{"formula": "amorphous SiO2 with 4.1 OH/nm²", "case": "band of the Si-O stretch of OH bonded to Si (mixed with the motion of the slab's own bonds; 4 modes per cell) at the reacting site before the step O-H* + SiH3(NiPr2) → O-SiH3* + HNiPr2, A_cell = 1.5 nm²", "xc": "rev-vdW-DF2", "remark": "one small patch, and a learned potential made the glass", "⟨d⟩ of the stretching bonds [Å]": 1.631}